First-principles data

* β-Si3N4 (space group P63/m): PBE+D3 calculated band gap E_g 4.28 eV [expt.: Si3N4 (amorphous): band gap = 5.0 eV (approximate value)]
* cubic HfPd₅ intermetallic (space group F4̄3m): PW91 electronic density of states near the Fermi level (within about 0.2 eV) 0.709 states/eV per atom
* monoclinic AuCuIn₂Sn₆ intermetallic (space group C2): PET-OMat-S (machine-learned potential) (remark: without LO-TO splitting) highest phonon wavenumber at q = 0 (without LO–TO splitting) 152 cm-1
* trigonal In₃GaSe₃S (space group P3m1): MACE-MPA-0+D3(BJ) (machine-learned potential) lowest optical phonon frequency at Γ (imaginary shown as negative) 22.94 cm-1
* trigonal lanthanum yttrium oxide LaYO₃ (space group P3m1): HSE06@PBE calculated band gap E_g 5.87 eV
* rhombohedral gallium aluminum arsenide Ga₄AlAs₅ (space group R3m): DFT-PBE volume per atom 23.7 A^3/atom
* Ni4Ge3Si3 (space group P-6m2): DFT-PBE heat of formation -0.28 eV atom⁻¹
* monoclinic MgZn₂ intermetallic (space group C2/m): DFT-PBE shortest interatomic distance involving Zn 2.698 Å
* beta-HGaO₂, biaxially strained by +2% in the (001) plane: DFT-PBEsol strain energy per atom 6.339 meV per atom, mean in-plane stress σ_∥ (positive = tensile) 6.177 GPa
* SbGaSe₂Te, free-standing 2D crystal: DFT-PBEsol electronic density of states near the Fermi level (within about 0.2 eV) 0.313 states/eV per atom
* hexagonal AgAl intermetallic (space group P6̄m2), +2.4% strain along [0001], no Poisson relaxation: SevenNet-0 (machine-learned potential) strain energy per atom 4.363 meV per atom, uniaxial stress (+ tensile, − compressive) 3.278 GPa
* cubic lithium vanadium oxide Li₅V₄O₈ (space group F4̄3m): DFT-PBE (remark: not the ground state; doubtful) electronic density of states near the Fermi level (within about 0.4 eV) 0.474 states/eV per atom, spin polarization ratio near the Fermi energy 88.60 %, max. atomic spin moment m_s 1.996 μ_B